Simulation summary

| Compound | Symmetry | Theory | Result | measured |
|---|---|---|---|---|
| RhTa3S6 | P6322 | r2SCAN | Rh 4d contribution to N(E$_F$) in states per eV per Rh atom 0.82; Ta 5d contribution to N(E$_F$) in states per eV per Ta atom 0.47; S 3p contribution to N(E$_F$) in states per eV per S atom 0.13 | - |
| AgBiCuO$_4$ | No. 74 | r²SCAN+U | D(E$_F$) 0.071 per eV per atom | - |
| SbAsTe$_3$ | No. 62 | r²SCAN+rVV10 | mean atoms-in-molecules (AIM) basin volume for Sb 29.0 Å3; mean atoms-in-molecules (AIM) basin volume for As 20.1 Å3; mean atoms-in-molecules (AIM) basin volume for Te 36.4 Å3 | - |
| B1 RbCl | - | r²SCAN+rVV10 | compression modulus 19 GPa | bulk modulus 15.6 GPa (NaCl structure, 298 K, adiabatic) |